[HSE12s] InB4N4P in R3m: calculated bandgap energy = 0.00 eV
[DFT (PBEsol)] LaRh2SiAs in I4mm: compression modulus = 143 GPa
[DFT (PBEsol)] tantalum gallium antimonide Ta6GaSb in Pm-3: E_form = -0.11 eV atom⁻¹
[vdW-DF3-opt2] Pb3SSe2 in P-3m1: atomic volume = 28.2 Å³ per atom
[DFT (PBEsol)] Ga3BN2P2 in Pm: atomic volume = 13.5 Å³ per atom
[hybrid DFT (HSE06)] Cd7S4TeSe2 in Cm: E_form = -0.74 eV atom⁻¹
[PET-MAD-S 1.6 (machine-learned potential)] InGeSb in P63mc: atomic volume = 27.2 Å³ per atom
[r2SCAN+D3(BJ)] CuSiO3 (copper(II) metasilicate) in Pmma, +3% [010] uniaxial strain (remark: not the ground state): net magnetization = 0.20 μB/atom
[PET-OMat-S (machine-learned potential)] sodium lanthanum gold phosphide NaLaAuP in F-43m: atomic volume = 23.4 Å³ per atom
[BEEF-vdW] scandium rhodium indium silicide Sc3RhIn3Si2 in P-62m: atomic volume = 19.8 Å³ per atom
[DFT (r2SCAN)] Sn2PbSi in I-42d, -1% uniaxial strain along [110]: average lateral strain = 0.247 %
[r2SCAN+rVV10] intermetallic HfAuAl in P6_3/mmc (remark: doubtful: it includes the strain energy of another functional's geometry): E_form = -0.58 eV atom⁻¹
[mTASK] Be2Mg2Se3Te in R3m, +2% uniaxial strain along [1-100]: calculated Eg (direct) = 3.193 eV
[MACE-MPA-0 (machine-learned potential)] intermetallic Hf2MoAg in P4/mmm: stiffness matrix element C44 = 58.19 GPa, VRH Poisson's ratio = 0.325, longitudinal sound velocity vl (polycrystalline) = 4.115 km/s, transverse wave speed cT in a polycrystalline solid = 2.097 km/s, θD from elastic constants = 261.4 K
[DFT (PBEsol)] CsTaOBr3Cl in P1 (remark: doubtful): hole conductivity effective mass (directional harmonic mean) = 1.597 m₀
[WC] MnRuNiAl in F-43m: density of states N(E) averaged over approximately EF ± 0.2 eV = 0.659 states/eV per atom, mean carrier speed at the Fermi energy = 1.580 10⁵ m/s, spin polarisation of the electronic states near the Fermi level = 71.80 %, maximum local spin moment = 3.050 μB
[DFT (r2SCAN)] intermetallic Fe2Co in Fd-3m (remark: doubtful): E_form = 0.23 eV atom⁻¹
[TM] ordered Ga0.2Al0.8P in I-4, (110)-plane biaxial strain: +1%: atomic volume = 20.4 Å³ per atom
[MN15-L] AuAlS2 in R-3m, -1% biaxial strain in the (0001) plane: calculated Eg (direct) = 2.694 eV
[hybrid DFT (HSE06)] Nd3InN in Pm-3m (remark: doubtful: the cells may be in different spin or electronic states, so their differences needn't come from the stated change): net magnetization = 2.22 μB/atom
[DFT (PBEsol)] ZnGa2STe2Se in P1, (100)-plane biaxial strain: -1.6% (remark: without LO-TO splitting): highest phonon wavenumber at q = 0 (without LO–TO splitting) = 319 cm^-1
[DFT (PBEsol)] CdSnAsSb in I2_12_12_1 (remark: without LO-TO splitting): highest phonon wavenumber at q = 0 (without LO–TO splitting) = 204 cm^-1
[DFT (PBEsol)] InGa3AlP5 in R3m (remark: doubtful): ε∞ (isotropic average) = 10.34, long-wavelength index of refraction (isotropic average) = 3.215
[DFT-LDA] ordered In0.8Al0.2Sb0.4P0.6 in Cm (remark: doubtful: the gap is so narrow that the bands may be inverted): electron band mass = 0.04 m₀
[DFT (PBEsol)] hafnium titanium vanadium nitride Hf2Ti3VN6 in P-3m1: calculated bandgap energy = 0.00 eV
[DFT (r2SCAN)] rocksalt sodium bromide in Fm-3m, -1% [110] uniaxial strain: hole conductivity effective mass (directional harmonic mean) = 1.034 m₀, elastic strain energy = 0.074 meV/atom, uniaxial stress (+ tensile, − compressive) = -0.342 GPa
[DFT (PBEsol)] AuAlSe2 in P2/c: electron band mass = 0.20 m₀
[DFT (r2SCAN)] Y2Ag5PtP2 in Fmm2: calculated density = 8.341 g cm⁻³, mean nearest-neighbour (NN) spacing = 2.631 Å, unit-cell parameter a = 7.734 Å, b lattice parameter = 8.155 Å, c lattice constant = 12.30 Å, mean nearest-neighbor distance dNN(Pt) = 2.437 Å
[r2SCAN+D3(BJ)] MgCd2AsClI2 in Pm: electron band mass = 0.24 m₀
[hybrid DFT (HSE06)] intermetallic MgIr3 in Imm2: atomic volume = 14.2 Å³ per atom
[AM05] magnesium rhodium aluminum silicide Mg2Rh4AlSi in P4/mmm (remark: doubtful: it includes the strain energy of another functional's geometry): E_form = -0.82 eV atom⁻¹
[OFR2] Cd5HgS2Te4 in P3m1 (remark: doubtful: the gap is so narrow that the bands may be crossed or inverted): calculated bandgap energy = 0.12 eV